Simulation summary

Calculations on the complex formed by barium at the hafnium position and strontium at the hafnium position in monoclinic HfO2 (P21/c, #14) with HSE (remark: the host may rearrange around Ba_Hf(0)) yield a pairing energy (positive means attraction) for (Ba_Hf-Sr_Hf)^{2-} formed from Ba_Hf^{0} + Sr_Hf^{2-} of 0.85 eV. Calculations on the complex formed by carbon at the oxygen position and a gallium interstitial in beta-Ga2O3 (C2/m, #12) with PBE0 (remark: C_O–Ga_i(+6) may not be converged) yield a pairing energy (positive means attraction) for (C_O-Ga_i)^{6+} formed from C_O^{3+} + Ga_i^{3+} of -1.57 eV. With r²SCAN, we obtain for the complex formed by carbon at the aluminum position and chlorine at the oxygen position in α-Al2O3 (R-3c, #167) (remark: a lower state of C_Al–Cl_O(+3) may be missing; C_Al–Cl_O can rearrange into a lower defect) a pairing energy (positive means attraction) for (C_Al-Cl_O)^{3+} formed from C_Al^{2+} + Cl_O^{+} of 0.75 eV. Calculations on the complex formed by aluminum at the zirconium position and lanthanum at the zirconium position in monoclinic ZrO2 with r²SCAN (remark: the host may rearrange around Al_Zr–La_Zr(0)) yield a pairing energy (positive means attraction) for (Al_Zr-La_Zr)^{0} formed from Al_Zr^{0} + La_Zr^{0} of 1.79 eV. With HSE, we obtain for the complex formed by the fluorine interstitial and the hydrogen interstitial in alpha-quartz SiO2 (P3221, #154) (remark: F_i can rearrange into a lower defect) a pairing energy (positive means attraction) for E_F = E_v + E_g/2 of 2.32 eV, a pairing energy (positive means attraction) for n-type limit, E_F = E_c of -0.49 eV and a pairing energy (positive means attraction) for neutral defects of 5.84 eV. With HSE, we obtain for a vacancy of Zr next to interstitial H in HfZrO4 (Pc) (an ordered alloy) (remark: v_Zr can rearrange into a lower defect) a pairing energy (positive means attraction) for (V_Zr-H_i)^{-} formed from V_Zr^{2-} + H_i^{+} of 1.79 eV and a pairing energy (positive means attraction) for (V_Zr-H_i)^{3-} formed from V_Zr^{4-} + H_i^{+} of 2.30 eV.